First-principles data

hybrid DFT (HSE06) predicts that an O atom (bonded to 2 Si at 1.60 to 1.61 Å with an angle of 150°; 2.4 Å from the defect's centre; 6.4 Å into the amorphous SiO2 from the other interface) at an O vacancy (charge 0; 5.9 Å into the amorphous SiO2 from the interface) in a stack of amorphous Al2O3 on amorphous SiO2 (remark: one small model of the interface) has a net charge on O from ground-state IAO population analysis of -0.92 e.
rev-vdW-DF2 gives an ordered monolayer of the carboxylic acid C13H10O2 (R-COOH → RCOO* + H*, R = biphenyl-4-yl, H* on a surface anion) on adsorbate-free monoclinic HfO2(001) surface (remark: not checked against measurements; the surface may rebuild to a lower form; a small difference, which magnifies errors; at one density or more, includes a rearrangement of the surface) a reaction energy ΔEr per molecule inserted into the monolayer (from 2.53 to 3.79 molecules/nm², negative if downhill) of -2.8 eV.
rev-vdW-DF2 predicts that the band of the Al-O stretch of OH2 bonded to Al (mixed with the motion of the slab's own bonds; 3 modes per cell) on AlN(0001), with OH on three in four of the top Al atoms and H2O on the rest (1.0 nm² cell) (remark: the slab has an unscreened polarization field) has a mean length of the bonds involved in the stretch of 1.861 Å.
DFT (r2SCAN) gives S_i in W (tungsten) (Pm-3n) (most stable position, S coordination: 5 W) (remark: rough, from a coarse k-mesh) a relaxation volume ΔV_rel of 16.2 Å3.
r2SCAN with half a core hole gives an O atom (neighbours Ga at 1.96 Å (which has 5 O), Zn at 2.06 Å (5 O), In at 2.11 Å (5 O), In at 2.32 Å (5 O); 2.42 Å from the defect) at an O vacancy (charge +2; the missing O was bonded to 2 In, 1 Ga and 1 Zn; nearest metals In at 2.1 Å, Ga at 2.2 Å, In at 2.3 Å, Zn at 2.6 Å and In at 3.2 Å) in amorphous multicomponent oxide with In, Ga and Zn cations in a mole ratio of 2:3:1 (broadened by 1 eV, energy scale aligned to the experimental peak of ZnO) (remark: such values missed their lab check; a learned potential made the glass) an O K-edge XANES onset energy at σ = 0.25 Mb of 531.71 eV, an O K-edge XAS centroid (528–548 eV) of 538.58 eV, an O K-edge XANES peak energy (peak 1 of 2) of 535.2 eV and an O K-edge absorption peak energy (2nd of 2 peaks) of 545.4 eV.
hybrid DFT (HSE06) gives an interstitial H defect in the near-interface region of an amorphous Al2O3/bixbyite In2O3(001) stack (interface 2, 2.6 Å deep in bixbyite In2O3, binds 1 O when in charge state +1 and 1 In when in charge state -1) (remark: one site in one model; one charge is only metastable; this method missed its lab check; includes rebonding) a vertical level above valence band of bixbyite In2O3 (charge 0 to +1) of 0.39 eV, an E(q = +1, geometry of q = 0) − E(q = +1, relaxed geometry) of 5.04 eV and a ΔQ between the relaxed geometries of charge states +1 and 0 of 8.2 amu^½ Å.
r2SCAN ΔSCF on r2SCAN+rVV10 geometries gives an O atom (in H2IO3Si; bonded to 2 O) of the adsorbed product of the step O-SiH2I* + O3 → O-SiHI(OOOH)* (earlier: SiH2I2 binds at O-H and loses I as HI) on silanol-terminated SiO2 (α-cristobalite, (101) face) with 4.9 single ≡Si–OH sites per nm² (0.61 nm⁻² coverage) (remark: its lab check passed, but had no case like this; the product may have lower forms; less sure, as electrons probably drifted into a level that the hole pulls down) an O 1s BE (vs. E_vac of the adsorbate-free surface, one-point calibration to experiment) of 541.20 eV, an O 1s core-level shift with respect to the substrate line of 3.23 eV and a final-state term of ΔEB(O 1s) relative to the substrate peak of -0.22 eV.
r2SCAN+rVV10 gives the band of the antisymmetric Ti-O stretch of O bonded to Mo and three Ti (one mode per cell) at the reacting site after the step O-H* + MoO2Cl2 → O-MoO2Cl* + HCl on TiN(111), with a full layer of O in the places of the next N, and H on one O in three (0.9 nm² cell) (remark: an idealized termination; the product may have lower forms) a mean length of the bonds involved in the stretch of 2.125 Å and a Cartesian force constant of the bonded pair projected onto the bond axis of 1.4 eV/Å².
RPBE//rev-vdW-DF2 gives the reaction Hf(N(CH3)2)Cp(NH)* → Hf(N(CH3)2)(Cp)* + NH* on Hf/N-terminated HfN(100) (remark: this method puts whole depositions too far uphill) a ΔE_rxn (species adsorbed separately) of 1.49 eV.
DFT (PBEsol) gives W on Ta's site at the ⟨100⟩ edge dislocation in Ta (Im-3m) (Burgers vector ⟨100⟩, line along ⟨011⟩, glide plane (011), one defect per 9.3 Å of line) (remark: the same calculation in r2SCAN missed its lab check) an Eb to the dislocation, positive if attractive of 0.13 eV.
rev-vdW-DF2 gives HCOO on F-precovered Rh(111) (9.9 F/nm²) (1.01 nm² of surface per periodic cell) (remark: this method missed its lab check on clean surfaces) a formation energy referenced to gas-phase H2O, CH4 and H2 of 1.34 eV and a ΔE_ads relative to the clean surface (positive = weaker adsorption) of 0.21 eV.
RPBE + transition-state theory with a kT/h prefactor predicts that a Si DB backed by three O atoms near the Si(110)/SiO2 interface (4.3 Å into the amorphous SiO2 from interface 2, total charge 0, reaction: Si-H + H2O → Si-OH + H2) (remark: one path at one site in one model; may include a change elsewhere in the stack; the reactants have a lower arrangement; not checked against measurements) has an order of magnitude, log10(k/s⁻¹), of the forward rate with zero-point vibrational energy correction at 125 °C of 5.1 and an order of magnitude, log10(k/s⁻¹), of the forward rate with zero-point vibrational energy correction at 400 °C of 8.5.
detailed balance with unit sticking on rev-vdW-DF2 predicts that AlHBr2 adsorbed on the ZrAl3(110) surface, D0₂₃ structure, Al-terminated (remark: this method missed its lab check on binding energies) has a log10(k_des/s⁻¹) at 200 °C of -7.0, a log10(k_des/s⁻¹) at 300 °C of -2.8 and a log10(k_des/s⁻¹) at 400 °C of 0.1.
rev-vdW-DF2 predicts that cyclo[CH(SiI2)CHCHCHCH](ads) → Cp(ads) + SiI2(ads) on NiSi(010) with Ni/Si termination (b < a < c setting) (remark: not checked against measurements; a bond is so stretched that an adsorbate may be little more than its pieces) has a ΔE_rxn (species adsorbed separately) of -0.24 eV.
hybrid DFT (HSE06) predicts that a Si vacancy near the interface of HfO2/SiO2 on Si(001) (4.4 Å into the Si from interface 1, the upper (001) face of Si against SiO2, at a site bonded to 4 Si) (remark: one site in one model) has a total spin magnetic moment (q = +1) of 1 Bohr magnetons, a minimum Si–Si distance across the vacancy (q = +1) of 2.96 Å and a largest Hirshfeld atomic magnetic moment, on Si, in charge state +1 of 0.47 Bohr magnetons.
r2SCAN-D4/SMD//B3LYP-D4 with no outer waters gives the substitution step from [Ta(C2O4)2(OH)2(H2O)]⁻ to [Ta(C2O4)3(H2O)2]⁻ in water (C2H2O4 consumed, H2O released) (ligand, in any protonation state: oxalate) (remark: not checked against measurements, and ωB97M-V/SMD's mean absolute error on binding constants is 9.3 log units) a log10 equilibrium constant (25 °C) of 0.3.